Li₂HOCl (space group #99) by rVV10 -> E_f -1.81 eV atom⁻¹
Cs₃RbBa₄As₂Sb₂ (space group #107) by PET-OMat-S (machine-learned potential) -> E_f -0.74 eV atom⁻¹
PtIn₂ (space group #140) by r²SCAN+SOC -> E_f -0.45 eV atom⁻¹
Sc₄P₃Te (space group #194) by PBEsol -> E_f -1.54 eV atom⁻¹
Ba3Si2GeO9 (space group R-3m) by r2SCAN -> E_f -2.80 eV atom⁻¹
Ba₃SrBi₂S (space group #71) by AM05 -> E_f -1.31 eV atom⁻¹
Sc₆Pd₂Ga₃Sn (space group #107) by r2SCAN -> E_f -0.73 eV atom⁻¹
Mg₃Hf₂TiN₆ (space group #12) by HSE06 -> E_f -1.48 eV atom⁻¹
ZnCd3Ge2Pb2As8 (space group C2) by HSE06 (remark: doubtful: it includes the strain energy of another functional's geometry) -> E_f -0.09 eV atom⁻¹
RbAgBr3 (space group I4/m) by r2SCAN -> E_f -1.17 eV atom⁻¹
HfNb₂Te₆ (space group #12), sheet, layer number N = 1 by vdW-DF3-opt1 (remark: doubtful: it includes the strain energy of another functional's geometry) -> E_f -0.46 eV atom⁻¹
TiPdNiAl (space group #216) by vdW-DF-cx (remark: doubtful: it includes the strain energy of another functional's geometry) -> E_f -0.67 eV atom⁻¹
Y₃PdAg₂ (space group #123) by PBEsol -> E_f -0.52 eV atom⁻¹
YNbSi (space group #129) by r2SCAN -> E_f -0.70 eV atom⁻¹
NiPtTe10 (space group C2/m) by N12 (remark: doubtful: it includes the strain energy of another functional's geometry) -> E_f -0.12 eV atom⁻¹
Ba₄Mg₄As₃PO₂ (space group #38) by r2SCAN -> E_f -1.63 eV atom⁻¹